{"compound": "amorphous In-Zn oxide (In:Zn = 5:1)", "system": "O atom (bonded to 4 In; 3.91 Å from the defect) at interstitial H (charge -1; as a hydroxyl; nearest metals Zn at 2.5 Å, Zn at 2.6 Å, In at 2.7 Å, In at 2.7 Å and In at 2.8 Å)", "method": "LAK on r2SCAN geometries", "remark": "such values missed their lab check; a learned potential made the glass; it may ionize in a larger cell; metals trap two of the electrons, and in HSE06 such forms are almost never as stable as charge +1", "oxygen-17 quadrupolar coupling C_Q [MHz]": 2.28}
{"compound": "amorphous In-Zn-O with In:Zn = 2:1", "system": "O atom (bonded to 3 In and 1 Zn; 3.75 Å from the defect) at an O vacancy (charge +2; the missing O was bonded to 4 In; nearest metals In at 2.4 Å, In at 2.4 Å, In at 2.7 Å, In at 2.9 Å and Zn at 3.6 Å)", "method": "LAK on r2SCAN geometries", "remark": "such values missed their lab check; a learned potential made the glass", "oxygen-17 quadrupolar coupling C_Q [MHz]": 3.03}
{"compound": "amorphous multicomponent oxide with In, Ga and Zn cations in a mole ratio of 3:2:1", "system": "O atom (bonded to 4 In at 2.13 to 2.28 Å), undefected host, quenched structure no. 3", "method": "r2SCAN with semicore states", "remark": "such values missed their lab check; a learned potential made the glass", "oxygen-17 quadrupolar coupling C_Q [MHz]": 1.80}
{"compound": "amorphous In-Ga-Zn oxide (In:Ga:Zn = 1:4:1)", "system": "O atom (bonded to 1 In and 2 Ga at 1.89 to 2.10 Å), defect-free, quenched sample 4", "method": "r2SCAN with semicore states", "remark": "such values missed their lab check; a learned potential made the glass", "oxygen-17 quadrupolar coupling C_Q [MHz]": 4.32}
{"compound": "amorphous multicomponent oxide with In, Ga and Zn cations in a mole ratio of 3:1:1", "system": "O atom (bonded to 2 In and 1 Ga; 3.82 Å from the defect) at an O vacancy with one H 3.6 Å away (charge -1; as H on metal; the missing O was bonded to 2 In and 1 Zn; the metals nearest to the vacant site are In at 1.6 Å, In at 2.1 Å, In at 2.2 Å, Zn at 2.6 Å and Zn at 3.1 Å)", "method": "LAK on r2SCAN geometries", "remark": "such values missed their lab check; a learned potential made the glass; it may ionize in a larger cell; metals trap two of the electrons, and in HSE06 such forms are almost never as stable as charge +1", "oxygen-17 quadrupolar coupling C_Q [MHz]": 4.92}
{"compound": "amorphous In-Ga-O with In:Ga = 1:5", "system": "O atom (bonded to 1 In and 2 Ga at 1.84 to 2.11 Å), undefected host, quenched structure no. 5", "method": "LAK on r2SCAN geometries", "remark": "such values missed their lab check; a learned potential made the glass", "oxygen-17 quadrupolar coupling C_Q [MHz]": 3.92}
{"compound": "amorphous In-Ga-O with In:Ga = 2:1", "system": "O atom (bonded to 4 In; 2.52 Å from the defect) at interstitial H (charge -1; as H on metal; nearest metals Ga at 1.6 Å, In at 2.1 Å, In at 2.6 Å, In at 3.2 Å and In at 3.5 Å)", "method": "r2SCAN meta-GGA", "remark": "such values missed their lab check; a learned potential made the glass; usually not the lowest form at this charge", "oxygen-17 quadrupolar coupling C_Q [MHz]": -2.39, "EFG tensor asymmetry": 0.79}
{"compound": "amorphous multicomponent oxide with In, Ga and Zn cations in a mole ratio of 2:1:3", "system": "O atom (bonded to 2 Ga and 1 Zn; 3.83 Å from the defect) at interstitial H (charge -1; as a hydroxyl; nearest metals Zn at 2.5 Å, Zn at 2.6 Å, Zn at 2.6 Å, Ga at 2.7 Å and In at 2.7 Å)", "method": "HSE06 on r2SCAN geometries", "remark": "such values missed their lab check; a learned potential made the glass; it may ionize in a larger cell; metals trap two of the electrons, and in HSE06 such forms are almost never as stable as charge +1", "oxygen-17 quadrupolar coupling C_Q [MHz]": 3.88}
{"compound": "amorphous multicomponent oxide with In, Ga and Zn cations in a mole ratio of 1:1:2", "system": "O atom (bonded to 1 In and 3 Zn at 1.97 to 2.25 Å), undefected host, quenched structure no. 8", "method": "LAK on r2SCAN geometries", "remark": "such values missed their lab check; a learned potential made the glass", "oxygen-17 quadrupolar coupling C_Q [MHz]": 3.09}
{"compound": "amorphous Ga-Zn-O with Ga:Zn = 1:5", "system": "O atom (bonded to 1 Ga and 2 Zn; 3.03 Å from the defect) at an O vacancy (charge +2; the missing O was bonded to 1 Ga and 2 Zn; nearest metals Zn at 1.8 Å, Zn at 1.8 Å, Ga at 2.9 Å, Zn at 3.1 Å and Zn at 3.5 Å)", "method": "HSE06 on r2SCAN geometries", "remark": "such values missed their lab check; a learned potential made the glass", "oxygen-17 quadrupolar coupling C_Q [MHz]": 4.51}
{"compound": "amorphous Ga-Zn oxide (Ga:Zn = 5:1)", "system": "O atom (bonded to 3 Ga; 3.68 Å from the defect) at interstitial H (charge +1; as a hydroxyl; nearest metals Ga at 2.4 Å, Ga at 2.4 Å, Ga at 2.8 Å, Zn at 2.9 Å and Ga at 3.0 Å)", "method": "r2SCAN meta-GGA", "remark": "such values missed their lab check; a learned potential made the glass", "oxygen-17 quadrupolar coupling C_Q [MHz]": 5.62, "EFG tensor asymmetry": 0.47}
{"compound": "amorphous In-Ga-Zn oxide (In:Ga:Zn = 4:1:1)", "system": "O atom (bonded to 4 In; 2.27 Å from the defect) at an O vacancy (charge +2; the missing O was bonded to 4 In; nearest metals In at 2.0 Å, In at 2.6 Å, In at 2.6 Å, In at 2.7 Å and In at 3.6 Å)", "method": "r2SCAN meta-GGA", "remark": "such values missed their lab check; a learned potential made the glass; includes a lasting rearrangement of the glass; the sign means little, as η is near 1", "oxygen-17 quadrupolar coupling C_Q [MHz]": -1.01, "EFG tensor asymmetry": 0.92}
{"compound": "amorphous In-Ga-O with In:Ga = 3:1", "system": "O atom (bonded to 2 In and 2 Ga; to 1 In and 2 Ga without the defect; 2.47 Å from the defect) at interstitial H (charge -1; as H on metal; nearest metals Ga at 1.7 Å, In at 2.0 Å, Ga at 2.6 Å, In at 3.6 Å and Ga at 3.7 Å)", "method": "HSE06 on r2SCAN geometries", "remark": "such values missed their lab check; a learned potential made the glass; usually not the lowest form at this charge", "oxygen-17 quadrupolar coupling C_Q [MHz]": 3.06}
{"compound": "amorphous In-Zn-O with In:Zn = 1:1", "system": "O atom (bonded to 2 In and 2 Zn at 1.94 to 2.10 Å), undefected host, quenched structure no. 6", "method": "LAK on r2SCAN geometries", "remark": "such values missed their lab check; a learned potential made the glass", "oxygen-17 quadrupolar coupling C_Q [MHz]": -1.96}
{"compound": "amorphous multicomponent oxide with In, Ga and Zn cations in a mole ratio of 10:1:1", "system": "O atom (bonded to 4 In; 1.88 Å from the defect) at an O vacancy with one H 3.1 Å away (charge -1; as H on metal; the missing O was bonded to 4 In; the metals nearest to the vacant site are In at 1.7 Å, In at 1.9 Å, In at 2.2 Å, In at 3.1 Å and In at 3.7 Å)", "method": "HSE06 on r2SCAN geometries", "remark": "such values missed their lab check; a learned potential made the glass; it may ionize in a larger cell; metals trap two of the electrons, and in HSE06 such forms are almost never as stable as charge +1", "oxygen-17 quadrupolar coupling C_Q [MHz]": 2.67}
{"compound": "amorphous In-Zn oxide (In:Zn = 1:2)", "system": "O atom (bonded to 4 Zn; 3.28 Å from the defect) at an O vacancy holding one H (charge -1; as H on metal; the missing O was bonded to 5 Zn; nearest metals Zn at 1.8 Å, Zn at 1.9 Å, Zn at 2.1 Å, Zn at 2.2 Å and Zn at 2.3 Å)", "method": "r2SCAN meta-GGA", "remark": "such values missed their lab check; a learned potential made the glass; it may ionize in a larger cell; metals trap two of the electrons, and in HSE06 such forms are almost never as stable as charge +1", "oxygen-17 quadrupolar coupling C_Q [MHz]": 2.76, "EFG tensor asymmetry": 0.66}
{"compound": "amorphous multicomponent oxide with In, Ga and Zn cations in a mole ratio of 5:1:6", "system": "O atom (bonded to 1 In, 1 Ga and 1 Zn; to 1 In, 1 Ga and 2 Zn without the defect; 3.62 Å from the defect) at interstitial H (charge +1; as a hydroxyl; nearest metals Zn at 2.4 Å, Zn at 2.4 Å, In at 2.6 Å, Ga at 2.7 Å and In at 2.9 Å)", "method": "LAK on r2SCAN geometries", "remark": "such values missed their lab check; a learned potential made the glass; the sign means little, as η is near 1", "oxygen-17 quadrupolar coupling C_Q [MHz]": 3.17}
{"compound": "amorphous multicomponent oxide with In, Ga and Zn cations in a mole ratio of 2:3:1", "system": "O atom (bonded to 4 In; 2.95 Å from the defect) at an O vacancy holding two H (charge +2; as one H on metal and a hydroxyl; the missing O was bonded to 1 In and 2 Ga; nearest metals Ga at 1.9 Å, In at 1.9 Å, Ga at 3.1 Å, Ga at 3.2 Å and Ga at 3.6 Å)", "method": "LAK on r2SCAN geometries", "remark": "such values missed their lab check; a learned potential made the glass; includes a lasting rearrangement of the glass", "oxygen-17 quadrupolar coupling C_Q [MHz]": 1.75}
{"compound": "amorphous Ga-Zn-O with Ga:Zn = 1:1", "system": "O atom (bonded to 1 Ga and 3 Zn; 3.59 Å from the defect) at an O vacancy (charge +2; the missing O was bonded to 2 Ga and 1 Zn; nearest metals Zn at 1.6 Å, Ga at 2.2 Å, Ga at 2.6 Å, Zn at 3.2 Å and Ga at 3.3 Å)", "method": "r2SCAN meta-GGA", "remark": "such values missed their lab check; a learned potential made the glass; includes a lasting rearrangement of the glass; the sign means little, as η is near 1", "oxygen-17 quadrupolar coupling C_Q [MHz]": -1.93, "EFG tensor asymmetry": 0.93}
{"compound": "amorphous multicomponent oxide with In, Ga and Zn cations in a mole ratio of 3:1:2", "system": "O atom (bonded to 2 In and 1 Ga; 3.96 Å from the defect) at interstitial H (charge +1; as a hydroxyl; nearest metals Zn at 2.3 Å, Zn at 2.5 Å, Zn at 2.8 Å, Ga at 3.1 Å and Zn at 3.1 Å)", "method": "r2SCAN meta-GGA", "remark": "such values missed their lab check; a learned potential made the glass", "oxygen-17 quadrupolar coupling C_Q [MHz]": 4.75, "EFG tensor asymmetry": 0.17}
{"compound": "amorphous multicomponent oxide with In, Ga and Zn cations in a mole ratio of 2:1:1", "system": "O atom (neighbours Ga at 1.82 Å (which has 4 O), Zn at 2.08 Å (4 O), Zn at 2.09 Å (4 O), In at 2.26 Å (4 O); 2.1 Å from the defect) at an O vacancy (charge 0; the missing O was bonded to 1 In and 2 Ga; nearest metals In at 1.6 Å, Ga at 1.7 Å, Ga at 2.2 Å, Zn at 3.4 Å and Zn at 3.5 Å)", "method": "LAK on r2SCAN geometries", "remark": "such values missed their lab check; a learned potential made the glass", "oxygen-17 quadrupolar coupling C_Q [MHz]": 2.48, "EFG tensor asymmetry": 0.67}
{"compound": "amorphous In-Zn-O with In:Zn = 1:5", "system": "O atom (bonded to 1 In and 3 Zn; 3.10 Å from the defect) at an O vacancy holding two H (charge 0; as two H on metals; the missing O was bonded to 2 In and 2 Zn; nearest metals Zn at 2.1 Å, Zn at 2.1 Å, In at 2.2 Å, In at 2.8 Å and Zn at 3.2 Å)", "method": "r2SCAN meta-GGA", "remark": "such values missed their lab check; a learned potential made the glass", "oxygen-17 quadrupolar coupling C_Q [MHz]": 2.12, "EFG tensor asymmetry": 0.12}
{"compound": "amorphous Ga-Zn oxide (Ga:Zn = 1:2)", "system": "O atom (bonded to 1 Ga and 2 Zn; to 1 Ga and 3 Zn without the defect; 2.89 Å from the defect) at an O vacancy holding one H (charge +1; as H on metal; the missing O was bonded to 3 Ga; nearest metals Ga at 1.8 Å, Ga at 1.9 Å, Ga at 2.5 Å, Zn at 3.4 Å and Zn at 3.6 Å)", "method": "r2SCAN meta-GGA", "remark": "such values missed their lab check; a learned potential made the glass; includes a lasting rearrangement of the glass", "oxygen-17 quadrupolar coupling C_Q [MHz]": 5.76, "EFG tensor asymmetry": 0.29}
{"compound": "amorphous multicomponent oxide with In, Ga and Zn cations in a mole ratio of 1:2:1", "system": "O atom (bonded to 1 In and 2 Ga; to 2 Ga without the defect; 3.12 Å from the defect) at an O vacancy (charge +2; the missing O was bonded to 1 In and 2 Zn; nearest metals Zn at 2.0 Å, In at 2.0 Å, Zn at 2.1 Å, Ga at 3.5 Å and In at 3.7 Å)", "method": "LAK on r2SCAN geometries", "remark": "such values missed their lab check; a learned potential made the glass; includes a lasting rearrangement of the glass", "oxygen-17 quadrupolar coupling C_Q [MHz]": 4.35}
{"compound": "amorphous InGaZnO4 (cooled at 3 K/ps)", "system": "O atom (bonded to 2 In, 1 Ga and 1 Zn at 1.88 to 2.25 Å), defect-free, quenched sample 6", "method": "r2SCAN with semicore states", "remark": "such values missed their lab check; a learned potential made the glass", "oxygen-17 quadrupolar coupling C_Q [MHz]": -2.46}
{"compound": "amorphous In-Ga-O with In:Ga = 1:2", "system": "O atom (bonded to 2 In and 1 Ga; 3.03 Å from the defect) at interstitial H (charge -1; as H on metal; nearest metals Ga at 1.6 Å, In at 2.5 Å, Ga at 2.7 Å, Ga at 2.8 Å and In at 3.5 Å)", "method": "r2SCAN meta-GGA", "remark": "such values missed their lab check; a learned potential made the glass; usually not the lowest form at this charge; includes a lasting rearrangement of the glass", "oxygen-17 quadrupolar coupling C_Q [MHz]": 4.00, "EFG tensor asymmetry": 0.73}
{"compound": "amorphous In-Zn-O with In:Zn = 1:3", "system": "O atom (of a hydroxyl; neighbours Zn at 2.04 Å (which has 5 O), Zn at 2.10 Å (4 O), Zn at 2.15 Å (4 O), In at 2.63 Å (4 O); H at 0.988 Å; 0.99 Å from the defect) at interstitial H (charge -1; as a hydroxyl; nearest metals Zn at 2.3 Å, Zn at 2.4 Å, Zn at 2.5 Å, Zn at 2.5 Å and Zn at 2.5 Å)", "method": "r2SCAN meta-GGA", "remark": "such values missed their lab check; a learned potential made the glass; it may ionize in a larger cell; metals trap two of the electrons, and in HSE06 such forms are almost never as stable as charge +1", "oxygen-17 quadrupolar coupling C_Q [MHz]": -4.82, "EFG tensor asymmetry": 0.23}
{"compound": "amorphous-phase In₂O₃", "system": "O atom (bonded to 4 In; 3.96 Å from the defect) at an O vacancy holding two H (charge 0; as two H on metals; the missing O was bonded to 4 In; nearest metals In at 2.1 Å, In at 2.2 Å, In at 2.4 Å, In at 2.9 Å and In at 3.9 Å)", "method": "HSE06 on r2SCAN geometries", "remark": "such values missed their lab check; a learned potential made the glass", "oxygen-17 quadrupolar coupling C_Q [MHz]": 2.35}
{"compound": "amorphous In-Ga-O with In:Ga = 1:1", "system": "O atom (bonded to 2 In and 1 Ga at 1.89 to 2.13 Å), undefected host, quenched structure no. 8", "method": "r2SCAN with semicore states", "remark": "such values missed their lab check; a learned potential made the glass", "oxygen-17 quadrupolar coupling C_Q [MHz]": 3.24}
{"compound": "amorphous multicomponent oxide with In, Ga and Zn cations in a mole ratio of 1:3:6", "system": "O atom (neighbours Ga at 1.90 Å (which has 5 O), Zn at 1.91 Å (3 O), Zn at 2.08 Å (5 O), In at 2.63 Å (7 O); 2.97 Å from the defect) at interstitial H (charge -1; as H on metal; nearest metals Zn at 1.6 Å, Zn at 1.8 Å, Ga at 2.5 Å, Zn at 3.1 Å and In at 3.2 Å)", "method": "LAK on r2SCAN geometries", "remark": "such values missed their lab check; a learned potential made the glass; usually not the lowest form at this charge", "oxygen-17 quadrupolar coupling C_Q [MHz]": -4.06, "EFG tensor asymmetry": 0.81}
{"compound": "amorphous Ga2O3", "system": "O atom (bonded to 2 Ga at 1.83 to 1.89 Å), defect-free, quenched sample 5", "method": "LAK on r2SCAN geometries", "remark": "such values missed their lab check; a learned potential made the glass; the sign means little, as η is near 1", "oxygen-17 quadrupolar coupling C_Q [MHz]": -4.60}
{"compound": "amorphous In-Ga-Zn oxide (In:Ga:Zn = 2:1:2)", "system": "O atom (bonded to 2 In and 2 Zn; 3.15 Å from the defect) at an O vacancy with one H 2.3 Å away (charge -1; as H on metal; the missing O was bonded to 2 In and 1 Zn; the metals nearest to the vacant site are In at 1.6 Å, In at 1.8 Å, Zn at 2.3 Å, Zn at 2.8 Å and Zn at 3.3 Å)", "method": "r2SCAN meta-GGA", "remark": "such values missed their lab check; a learned potential made the glass; metals trap two of the electrons, and in HSE06 such forms are almost never as stable as charge +1", "oxygen-17 quadrupolar coupling C_Q [MHz]": 4.21, "EFG tensor asymmetry": 0.55}